r²SCAN+rVV10 predicts that rhombohedral RbLi2YCl6 (space group R-3, #148) has a formation enthalpy of -2.40 eV atom⁻¹. SevenNet-0 (machine-learned potential) gives TiMnFeCo (space group F-43m) a VRH shear modulus G of 38.23 GPa, an aggregate Young's modulus Y (VRH) of 104.7 GPa, an elastic stiffness coefficient c11 of 175.3 GPa, an elastic stiffness coefficient c12 of 111.7 GPa, an elastic stiffness coefficient c44 of 43.22 GPa and a Voigt-Reuss-Hill Poisson ratio ν_VRH of 0.369. HSEsol predicts that cubic LiTaRuSi (space group F-43m, #216) has a calculated largest energy gap near the Fermi level of 1.105 eV and a calculated HOMO-LUMO gap of 1.105 eV. HSE06 gives a (100)-oriented film of K2CdSiTe4 (thickness ≈ 13 Å, indices referred to the ordered cell) a calculated band-gap energy of 2.08 eV. PBEsol gives a (001)-oriented film of ReTe2 (approximately 13 Å thick) a DOS near E_F (about ±0.2 eV) of 0.603 states/eV per atom. PBEsol predicts that Hg substituting for Au in AuAg3 (space group Pnma) (1 in 8) has a DOS near E_F (about ±0.4 eV) of 0.256 states/eV per atom. optPBE-vdW predicts that monoclinic CsK3NiO4 (space group Cm, #8) (remark: doubtful: it includes the strain energy of another functional's geometry) has a formation enthalpy of -1.27 eV atom⁻¹. SevenNet-l3i5 (machine-learned potential) predicts that ScSbO4 (space group P21/c) has a VRH shear modulus G of 89.70 GPa, an aggregate Young's modulus Y (VRH) of 229.0 GPa, a Voigt-Reuss-Hill Poisson ratio ν_VRH of 0.277, a longitudinal wave velocity of the polycrystalline aggregate of 7.456 km s⁻¹, a shear sound speed (polycrystalline) of 4.144 km s⁻¹ and an elastic-constant Debye temperature T_D of 596.5 K. MS-PBEl predicts that an orthorhombic SrZn2InGa(100) slab (space group Imm2, #44) (thickness t = 8.7 Å) has a DOS near E_F (about ±0.2 eV) of 0.437 states/eV per atom. rSCAN gives a nanosheet of orthorhombic PbSnTe2 (space group Amm2, #38) (2-layer) an effective mass of electrons of 0.12 m_e. WC gives the (110) surface of AgIn4 (space group I4/mmm) (9.3 Å film) a calculated band-gap energy of 0.00 eV. LDA gives a (001) film of Fe2PdNi6 (about 7 Å thick (on the ordered crystal's own axes), with Mn for the outermost Ni) a calculated band-gap energy of 0.00 eV. AM05 gives a substitutional Sb impurity at the P site (Sb_P) (4-fold site) in orthorhombic MoP2 (space group Cmc21, #36) (site fraction 1/24) (remark: doubtful: it includes the strain energy of another functional's geometry) a substitution energy E_sub of 1.65 eV. r2SCAN gives a tetragonal Ti2TaNi(110) slab (space group P4/mmm, #123) (thickness t = 6.3 Å) a mean distance to the closest neighbouring atom of 2.579 angstrom, a film thickness t from the outermost nuclear positions of 4.211 angstrom and a shortest interatomic contact of 2.422 angstrom. HSE06+SOC predicts that a substitutional Te impurity at the I site (Te_I) in hexagonal SrHOI (space group P63mc, #186) (site fraction 1/8) has a calculated largest energy gap near the Fermi level of 2.442 eV, a total magnetic moment per cell of 0.996 μB, a maximum spin magnetic moment on a single atom of 0.530 μB and a highest atom-resolved orbital moment m_L in absolute value of 0.453 μB. PET-OMat-S (machine-learned potential) predicts that orthorhombic ordered W0.75Mo0.25N (space group Pmn21, #31) has a lowest q = 0 optical phonon frequency ν_opt (minus sign if imaginary) of 80.81 cm^-1. HSE06 predicts that a neutral Y-on-Sc antisite in YScCu (space group I4mm) (27-atom cell) has a DOS near E_F (about ±0.4 eV) of 0.708 states/eV per atom. HSE06 gives Y2PtN2 (space group I4/mmm) a DOS near E_F (about ±0.4 eV) of 0.046 states/eV per atom. N12 gives the (11-20) surface of WTiSi2C4 (space group P3m1) (4.7 Å film) a vacuum work function of 4.11 eV. r2SCAN gives a rhombohedral Ta4Nb3(0001) slab (space group R-3m, #166) (thickness t = 6.6 Å) a surface energy per unit area of 2.87 J/m2. rVV10 gives a substitutional Sb impurity at the Mo site (Sb_Mo) (3-fold site) in trigonal MoVS3Te (space group P3m1, #156) (site fraction 1/6) a DOS near E_F (about ±0.4 eV) of 0.460 states/eV per atom, a DOS spin polarization near E_F of -21.60 %, a total magnetic moment per cell of 4.521 μB and a maximum spin magnetic moment on a single atom of 0.757 μB. r2SCAN predicts that a substitutional Ta impurity at the Cu site (Ta_Cu) in stannite Cu2HgSnSe4 (space group I-42m, #121) (site fraction 1/8) has a lattice parameter along the a axis of 5.890 angstrom, a c lattice constant of 11.89 angstrom, a mean dopant–neighbour distance over the 4 closest atoms of 2.437 angstrom and a volume change per atom of 4.455 %. r2SCAN gives a neutral Mn-on-Ag antisite (Mn_Ag) in trigonal AgMnSe2 (space group P-3m1, #164) (36-site supercell) a DOS near E_F (about ±0.4 eV) of 0.364 states/eV per atom, a DOS spin polarization near E_F of 94.56 %, a total magnetic moment per cell of 42 μB and a maximum spin magnetic moment on a single atom of 4.564 μB. r2SCAN gives Sc substituting for La in MgLa2MoO6 (space group R-3) (1 in 6) a lattice parameter along the a axis of 5.617 angstrom, a c lattice constant of 13.61 angstrom, a mean dopant–neighbour distance over the 3 closest atoms of 2.112 angstrom and a volume change per atom of -1.240 %.